We ran r2SCAN+rVV10//rev-vdW-DF2 on the surface reaction N2H4(ads) → 2 NH2(ads) on Rh(111) with 1.9 preadsorbed acetylacetonate ligands per nm² (1.57 nm² cell, acac: acetylacetonate) (remark: not checked against measurements; the slab's lower magnetic state isn't used) and found that its reaction energy (each species adsorbed separately) is -0.94 eV. We ran optB88-vdW//r2SCAN+rVV10 on the reaction O-H* + BuCN → O-(BuCN·H)* (BuCN = pentanenitrile) on a-HfO2 (6.7 OH/nm²) (1.19 nm² cell) (remark: not checked against measurements; one patch of a glass that a learned potential made) and found that its reaction energy (from the separated reactants to the adsorbed products) is -1.16 eV. When the reaction HfCl4 → HfCl4 (which only trades Cl with the surface, and is left with no bond to it) on Si(100)-(2×1), with one Cl on each dimer atom (1.18 nm² cell) is calculated with optB88-vdW//r2SCAN+rVV10 (remark: not checked against measurements; a product has no bond to the surface, and might desorb), the reaction energy (from the separated reactants to the adsorbed products) is -0.43 eV. When Zn(C2H5) + H → Zn + C2H6 (all species adsorbed on Co(0001)) is calculated with rev-vdW-DF2 (remark: this method puts whole depositions too far uphill), the reaction energy (each species adsorbed separately) is -0.04 eV. When the reaction O-H* + Ru(tmm)(CO)3 → O-Ru(CO)3(tmm·H)* (Ru(tmm)(CO)3 = tricarbonyl(trimethylenemethane)ruthenium) at a full inhibitor layer of (dimethylamino)dimethyl(3,3,3-trifluoropropyl)silane (bound by SiMe2(C2H4CF3)(NMe2) + H* → SiC5H10F3* + C2H7N; 0.7 per nm²) on SiOCH model surface of methylated a-SiO2 (2.8 Si-CH3/nm², 1.4 OH/nm²) (1.45 nm² cell) is calculated with r2SCAN+rVV10 (remark: not checked against measurements; includes a rearrangement of the surface; one patch of a glass that a learned potential made; the slab may have a lower form), the reaction energy (from the separated reactants to the adsorbed products) is 0.48 eV. We ran HSE06-D3(BJ)//r2SCAN+rVV10 on the reaction [C6H4N3]* + MoCl5 → Cl* + [C6H4N3]MoCl4 at a full inhibitor layer of benzotriazole (bound by benzotriazole + OH* → C6H4N3* + H2O; 3.6 per nm²), less one molecule per cell, on amorphous Al2O3 with 7.2 OH per nm² (1.11 nm² cell) (remark: not checked against measurements; one patch of a glass that a learned potential made; the slab has a lower form) and found that its reaction energy (from the separated reactants to the separated products) is 0.57 eV. We ran optB88-vdW//r2SCAN+rVV10 on the reaction Ru(dmbd)(CO)3 → Ru(dmbd)(CO)2* + CO* (Ru(dmbd)(CO)3 = tricarbonyl(2,3-dimethylbutadiene)ruthenium) at a full inhibitor layer of ethanol (bound by EtOH → C2H5O* + ½ H2; 6.7 per nm²) on clean TiN(100) (1.78 nm² cell) (remark: not checked against measurements) and found that its reaction energy (from the separated reactants to the adsorbed products) is 0.72 eV. We ran rev-vdW-DF2//r2SCAN+rVV10 on the reaction [C4H10N]* + MoCl5 → Cl* + [C4H10N]MoCl4* at a full inhibitor layer of butylamine (bound by BuNH2 → C4H10N* + ½ H2; 5.9 per nm²), less one molecule per cell, on clean Mo(110) surface (1.54 nm² cell) (remark: not checked against measurements; its electronic state is in doubt) and found that its reaction energy (from the separated reactants to the adsorbed products) is -3.81 eV. When the reaction SiCl* + H* → HCl* + Si* on Si-terminated tetragonal MoSi2(112) precovered with 14.5 O per nm² (1.24 nm² cell) is calculated with optB88-vdW//rev-vdW-DF2 (remark: not checked against measurements; the surface itself rearranges; the layer rearranges into a higher form than its reference, and a lower one may exist; the layer has a lower arrangement that the search missed; may include a further rebuilding of the surface), the reaction energy (each species adsorbed separately) is 2.85 eV. We ran rev-vdW-DF2//r2SCAN+rVV10 on the reaction Hf(MeCp)2Me(OMe) → Hf(MeCp)2(OMe)* + Me* (Hf(MeCp)2Me(OMe) = methoxo(methyl)bis(methylcyclopentadienyl)hafnium) at a full inhibitor layer of (dimethylamino)trimethylsilane (bound by SiMe3(NMe2) → SiC5H14N* + ½ H2; 2.0 per nm²) on clean W(110) surface (1.48 nm² cell) (remark: not checked against measurements; a product has no bond to the surface, and might desorb; the inhibitors move aside, over an unknown barrier) and found that its reaction energy (from the separated reactants to the adsorbed products) is 0.05 eV. We ran rev-vdW-DF2 on cleavage of bromine from surface-bound SiBr2Cl, with SiBrCl and Br both staying adsorbed, on TaSi2(10-12) terminated by silicon (remark: not checked against measurements) and found that its reaction energy (each species adsorbed separately) is -0.28 eV. We ran RPBE//r2SCAN+rVV10 on the reaction MeSH → SMe* + H* (by S-H scission; MeSH = methanethiol) on clean Cu(111) surface (0.88 nm² cell) (remark: not checked against measurements) and found that its reaction energy (from the separated reactants to the adsorbed products) is -0.34 eV. We ran RPBE//rev-vdW-DF2 on the reaction Mo((CH3)3CNH2)((CH3)3CN)(NH2)* → Mo((CH3)3CN)(NH2)* + (CH3)3CNH2* on Mo/N-terminated β-Mo2N(001) (remark: this method puts whole depositions too far uphill; the program warned about an electronic state) and found that its reaction energy (each species adsorbed separately) is -0.41 eV. We ran rev-vdW-DF2 on the reaction SiBr3I* → SiBr3* + I* on Si-terminated ZrSi2(021) (axes c < a < b) (remark: not checked against measurements) and found that its reaction energy (each species adsorbed separately) is -1.79 eV. We ran rev-vdW-DF2 on the reaction TiF4* + AlI2* → AlFI2* + TiF3* on the Al-terminated Al3Ti(110) surface (remark: this method puts whole depositions too far uphill) and found that its reaction energy (each species adsorbed separately) is 0.50 eV. When CH2CHCHCCH2* → CH2CCHCCH2* + H* on the Ni/Si-terminated NiSi(010) surface (lattice parameters b < a < c) is calculated with r2SCAN+rVV10//rev-vdW-DF2 (remark: not checked against measurements), the reaction energy (each species adsorbed separately) is -0.03 eV. We ran r2SCAN+rVV10//rev-vdW-DF2 on the decomposition of the SiN adsorbate to N and Si adatoms on ruthenium (0001) (remark: not checked against measurements) and found that its reaction energy (each species adsorbed separately) is -0.72 eV. When the reaction Al(iPr-amd)I2* → Al(iPr-amd)I* + I* on Al-terminated θ-CuAl2(001) (iPr-amd: N,N'-diisopropylacetamidinate) is calculated with r2SCAN+rVV10//rev-vdW-DF2 (remark: this method puts whole depositions too far uphill), the reaction energy (each species adsorbed separately) is -0.18 eV. We ran optB88-vdW//rev-vdW-DF2 on SiCl2I2* decomposition to SiCl2I* + I* on the Si termination of C49-TiSi2(021) in the a < c < b cell setting (remark: not checked against measurements; the surface itself rearranges; a bond is so stretched that an adsorbate may be little more than its pieces) and found that its reaction energy (each species adsorbed separately) is -1.39 eV. When surface dissociation of adsorbed B2 to 2 adsorbed B atoms on the aluminum-terminated (100) facet of RuAl is calculated with r2SCAN+rVV10//rev-vdW-DF2 (remark: not checked against measurements), the reaction energy (each species adsorbed separately) is 1.69 eV. When Al(N(CH3)2)2(acac)* → Al(N(CH3)2)(acac)* + N(CH3)2* on the Al/Ni-terminated NiAl(110) surface (acac: acetylacetonate) is calculated with RPBE//rev-vdW-DF2 (remark: this method puts whole depositions too far uphill), the reaction energy (each species adsorbed separately) is -0.14 eV. We ran rev-vdW-DF2 on the step with initial state CH* and final state C* + H* on Ir (111) (remark: not checked against measurements) and found that its reaction energy (each species adsorbed separately) is 0.47 eV. When the reaction cyclo[C(CH)CHCHCHCH]* → cyclo[CCHCHCHCH]* + CH* on Ni-terminated δ-Ni2Si(100) (axes b < a < c) is calculated with optB88-vdW//rev-vdW-DF2 (remark: not checked against measurements), the reaction energy (each species adsorbed separately) is 0.97 eV. We ran r2SCAN+rVV10 on the reaction N-H* + Si2H6 → N-SiH3* + SiH4 on amorphous Si2N2O with 1.7 NH2, 3.4 OH and 3.4 NH per nm² (1.18 nm² cell) (remark: not checked against measurements; its edge-sharing tetrahedra may be unusually reactive; one patch of a glass that a learned potential made; the slab has a lower form) and found that its reaction energy (from the separated reactants to the adsorbed products) is -0.72 eV, its reaction energy (from the separated reactants to the separated products) is -0.48 eV and its desorption energy of the gaseous product is 0.24 eV. We ran rev-vdW-DF2//r2SCAN+rVV10 on the etch step *NbO + *F → NbOF(g) (the Nb is an adatom, and takes F from the terrace) on Nb(110) whose terrace holds 7.3 F atoms per nm² (1.23 nm² cell) (remark: not checked against measurements; its electronic state is in doubt) and found that its reaction energy (to the adsorbed products, before desorption) is -0.02 eV and its reaction energy (to the adsorbed product in its lowest form found) is -0.32 eV. We ran rev-vdW-DF2//r2SCAN+rVV10 on the reaction PH3(g) → PH2* + H* (dissociative adsorption) at the two atoms of one dimer (bare Si and bare Si) on clean Si(001)-(2×1) with one top-layer P neighbour that is not bonded to the reaction site, at the nearest like site (2.36 nm² cell) (remark: not checked against measurements) and found that its reaction energy (from the separated reactants to the product) is -2.19 eV. We ran optB88-vdW//rev-vdW-DF2 on the reaction Co(iPr-amd)* → Co(CH3CH(CH3)NC(CH2)NCH(CH3)CH3)* + H* on Si-terminated CoSi2(111) (iPr-amd: N,N'-diisopropylacetamidinate) (remark: this method puts whole depositions too far uphill) and found that its reaction energy (each species adsorbed separately) is 0.90 eV. When the reaction (EtCp)* + O* → cyclo[C(CHCH3)CHCHCHCH]* + OH* on Ni(111) is calculated with r2SCAN+rVV10//rev-vdW-DF2 (remark: not checked against measurements), the reaction energy (each species adsorbed separately) is -0.24 eV.